Simulation summary

Rb₃CdO₂(NO₃) (C2/c) / HSE06 hybrid DFT / calculated band gap: 2.57 eV
Y-Pt-In compound YPt₇In₂ (I4/mmm) / r2SCAN meta-GGA / calculated band gap: 0.00 eV